* Pca2₁ ZrO2 with Si on 3.12% and Ce on 3.12% of the cation sites, stress-free cell, one SQS of composition Zr30SiCeO64, uniform +P to -P reversal, polar ↔ spacer layers: r2SCAN+rVV10 average relative displacement of anions and cations on polarization reversal 0.502 Å, average effective charge carried by an anion during switching -1.95 e